Computed values

| crystal | space group | case | functional | remark | mean Fermi velocity [×10⁵ m/s] |
|---|---|---|---|---|---|
| Nb2Te3 | C2/m | r2SCAN structure, axes b < c < a | r²SCAN+SOC | without dispersion, so weakly bound layers or chains may lie too far apart | 2.10 |
| YSn2 | Cmcm | r2SCAN structure, axes c < a < b | PBEsol | - | 7.87 |
| Sc3Ni2Si3 | Cmcm | r2SCAN-relaxed structure, a < b < c | PBEsol | - | 3.50 |
| B2 LuRh | - | cell and coordinates from the r²SCAN meta-GGA | PBEsol | - | 6.85 |
| BaPd2As2 | I4/mmm | r2SCAN structure | PBEsol | - | 6.00 |
| YNiB4 | I4/mmm | r2SCAN structure | r²SCAN+SOC | - | 3.48 |
| Pt2In3 | P-3m1 | r2SCAN structure | r²SCAN+SOC | - | 10.6 |
| Au2TiAl | Fm-3m | cell and coordinates from the r²SCAN meta-GGA | PBEsol | the lattice has imaginary phonons at 295 K in one or more functionals | 5.26 |
| CaRhSn2 | Cmcm | r²SCAN geometry, a < c < b setting | PBEsol | - | 6.33 |
| RhHg2 | P4/mmm | cell and coordinates from the r²SCAN meta-GGA | LAK | - | 8.89 |
| BaSb3 | C2/m | r2SCAN-relaxed structure, c < b < a | r²SCAN | without dispersion, so weakly bound layers or chains may lie too far apart | 5.44 |
| Pt5SnP | P4/mmm | cell and coordinates from the r²SCAN meta-GGA | r²SCAN | the lattice has imaginary phonons at 295 K in one or more functionals | 6.04 |